Computed values

A surface Mo atom (bonded to H and 10 Mo, and to Si of the adsorbate; 0.1 Å above the adsorbate-free surface's top heavy atom; one of 3 alike) beside reacted SiH3(NiPr2) (split into C6H16NSi (on Mo) and H (on Mo)) on bare Mo(110) (coverage 0.89 per nm²) was studied in PBEsol ΔSCF on r2SCAN+rVV10 geometries (remark: its lab check passed, but had no case like this; other products may be lower), where its core-level Mo 3d5/2 binding energy (from the Fermi level, calibrated to one measured line) equals 227.64 eV and its core-level Mo 3d5/2 binding-energy shift (relative to the substrate's own line) equals -0.25 eV.